First-principles data

Hf4Ir3Pd (space group Pm, no. 6), 193Ir Mössbauer effect by r²SCAN => average isomer shift relative to Ir metal 1.77 mm/s
HfZrCo2 (space group Fm-3m, no. 225) by r²SCAN => CIE 1976 lightness 72, CIELAB red-green coordinate a* 2, yellowness (b*) -5, CIE 1976 a,b chroma 6